Simulation summary

Task: estimate the r2SCAN+rVV10 result for the etch step (*O)3Si(OSi(CH3)3) + H2O(g) → (*O)2Si(OH)(OSi(CH3)3) + *OH (H2O breaking the Si-O back bond) on a-SiO2 with 2.1 OSiMe3/nm² and 2.1 OH/nm² (at the Si that starts bonded to O at 1.59, O at 1.61, O at 1.65 and O at 1.65 Å, whose 1.65 Å bond breaks, 1.45 nm² cell) (remark: one patch of a glass that a learned potential made; one site of one small amorphous model).
Answer: ΔZPE‡ (relative to the adsorbed state) 0.00 eV, zero-point energy correction to the TS energy with respect to the isolated reactants 0.07 eV, ZPE correction to the reactant adsorption energy 0.08 eV and ΔZPE_rxn (separated reactants → product) 0.08 eV

Task: estimate the r2SCAN+rVV10 result for the etch step CH2F2(g) → CH2F (on 1 O and 1 Sn) + F (on 1 Sn) (CH2F2 breaking its C-F bond) on clean rutile-type SnO2(110) (1.29 nm² cell) (remark: sensitive to the slab's thickness).
Answer: ΔZPE‡ (relative to the adsorbed state) -0.04 eV, zero-point energy correction to the TS energy with respect to the isolated reactants 0.01 eV, ZPE correction to the reactant adsorption energy 0.05 eV and ΔZPE_rxn (separated reactants → product) 0.03 eV

Q: What does r2SCAN+rVV10 give for the reaction Si2Cl6 → SiCl3* + SiCl3* (dissociative adsorption; SiCl3 = trichlorosilyl) on bare (10-10) surface of wurtzite ZnO (1.34 nm² cell)?
A: The ΔZPE‡ (transition state minus adsorbed state) is -0.01 eV, the ZPE correction to the transition state energy, referenced to the separated reactants is 0.00 eV, the zero-point energy correction to the adsorption energy before reaction is 0.01 eV and the change in zero-point energy from the separated reactants to the product is 0.02 eV.

Task: estimate the r2SCAN+rVV10 result for the etch step (*N)2(*NH)SiF + HF(g) + NH3(g) → (*N)(*NH)SiF2 + *NH + NH3(g) (HF breaking the Si-N back bond (to *N), with NH3 as the proton's relay) on amorphous Si3N4 slab bearing 4.3 NH2 and 4.3 NH per square nanometer of surface (at the Si that starts bonded to F at 1.61, N at 1.70, N at 1.78 and N at 1.82 Å, whose 1.78 Å bond breaks, 1.16 nm² cell) (remark: one patch of a glass that a learned potential made; one site of one small amorphous model; other bonds change too; the saddle covers only part of the step; the surface is metastable, as it has a lower form).
Answer: zero-point correction to the activation barrier (from an intermediate) -0.04 eV and zero-point energy correction to the TS energy with respect to the isolated reactants 0.19 eV

Task: estimate the r2SCAN+rVV10 result for the reaction SiH2Cl2 → SiH2Cl* + Cl* (dissociative adsorption) on adsorbate-free anatase TiO2(101) (1.16 nm² cell) (remark: other bonds change too).
Answer: zero-point correction to the barrier height measured from the adsorbed reactants -0.01 eV, ZPE correction to the TS energy (relative to separated reactants) 0.01 eV and ZPE contribution to the product energy relative to the separated reactants 0.03 eV

Q: What does r2SCAN+rVV10 give for the reaction O-H* + WCl5 → O-WCl4* + HCl (first ligand exchange) on monoclinic HfO2(-111) with hydroxyl coverages of 2.3 OH/nm² (terminal) and 2.3 OH/nm² (bridging) (1.31 nm² cell) (remark: other bonds change too)?
A: The ΔZPE‡ (transition state minus adsorbed state) is -0.20 eV and the zero-point energy correction to the adsorption energy before reaction is 0.09 eV.

Task: estimate the r2SCAN+rVV10 result for the reaction SiH3* → SiH2* + H* (further dissociation; following SiH4 → SiH3* + H*; the grafted Si is bonded to three Cu of the surface) on adsorbate-free Cu(111) (0.88 nm² cell).
Answer: zero-point energy correction to the activation energy -0.08 eV and difference in zero-point energy between products and reactants (products minus reactants) -0.04 eV

Task: estimate the r2SCAN+rVV10 result for the ligand transfer F* + AlCl(CH3)2 → Cl* + AlF(CH3)2, which hands Cl to a top Al atom (originally bonded to 5 F; already with 1 Cl in place of as many F) on α-AlF3(01-12) at its fivefold site (1.92 nm² cell) (remark: other bonds change too; the saddle covers only part of the step; the saddle may be that of another motion).
Answer: ZPE correction to the activation energy (from the start of the reaction path) -0.02 eV and ZPE correction to the transition-state energy (vs. separated reactants) 0.06 eV